Computed values

Task: estimate the r2SCAN+rVV10 result for bis(ethylcyclopentadienyl)ruthenium adsorbed on a full inhibitor layer of acetic acid (bound by AcOH → C2H3O2* + ½ H2; 7.6 per nm²) on clean Ru(0001) surface (1.57 nm² surface unit cell) (remark: not checked against measurements).
Answer: molecular adsorption energy (negative if bound) -0.53 eV

Task: estimate the harmonic transition-state theory on RPBE//rev-vdW-DF2 result for the reaction CH3Cl* → CH3* + Cl* on Si-terminated HfSi(210) (axes b < c < a).
Answer: log10 of the rate constant of the forward reaction in s⁻¹ at 200 °C 4.6, log10 of the rate constant of the forward reaction in s⁻¹ at 300 °C 6.0, log10 of the rate constant of the forward reaction in s⁻¹ at 400 °C 7.0, log10 of the reverse rate coefficient in s⁻¹ per surface site at 300 °C, for unit coverages of the reacting species -3.4 and base-10 logarithm of the reactive sticking coefficient at 300 °C -7.5